{"compound": "Sb₃Te₄", "space_group": "#65", "method": "HSE06", "calculated energy gap [eV]": 0.00}